DFT results

[r2SCAN+D3(BJ)] ZrTi₂TaN₄ (P2/m), Bi at the Ta position, site fraction 1/4: density of states N(E) averaged over approximately E_F ± 0.4 eV = 0.389 states/eV per atom
[DFT-LDA] Mn₂Ge (I4/mmm), Fe at the Mn position (12-fold site), doped with 12.5% iron: density of states N(E) averaged over approximately E_F ± 0.4 eV = 0.980 states/eV per atom, spin polarisation in the vicinity of the Fermi level = 7.89 %, total spin magnetic moment of the cell = 15.97 μB, highest spin moment of any atom = 2.299 μB
[r2SCAN+SOC] Mg₄GaSn₃ (P4/mmm) (remark: doubtful): density of states N(E) averaged over approximately E_F ± 0.4 eV = 0.414 states/eV per atom
[TM] RuPt (P4/mmm): density of states N(E) averaged over approximately E_F ± 0.4 eV = 1.349 states/eV per atom
[r²SCAN] WC-type MoN (P-6m2), Zn at the Mo position, doped with 3.7% zinc: density of states N(E) averaged over approximately E_F ± 0.4 eV = 0.522 states/eV per atom
[HSE] Sr₂CuNi₃P₄ (P-4m2): density of states N(E) averaged over approximately E_F ± 0.4 eV = 0.343 states/eV per atom
[WC] RhPtSi (F-43m): density of states N(E) averaged over approximately E_F ± 0.4 eV = 0.343 states/eV per atom
[HSE] α-Ta₂C, Sc at the Ta position, site fraction 1/18: density of states N(E) averaged over approximately E_F ± 0.4 eV = 0.209 states/eV per atom
[HSE] PtCuAl₆ (Pmmm), neutral Al vacancy defect (site 2 of 3), 32-site supercell: density of states N(E) averaged over approximately E_F ± 0.4 eV = 0.328 states/eV per atom
[DFT-LDA] CuSn₂S₄ (I4₁/amd), Cd at the Cu position, site fraction 1/4: density of states N(E) averaged over approximately E_F ± 0.4 eV = 0.406 states/eV per atom
[HISS] Pd₂B (Pnnm), Au at the Pd position, site fraction 1/16: density of states N(E) averaged over approximately E_F ± 0.4 eV = 0.197 states/eV per atom
[MGGAC] MgRh₂In (Fm-3m), Ag at the Rh position, site fraction 1/16: density of states N(E) averaged over approximately E_F ± 0.4 eV = 0.281 states/eV per atom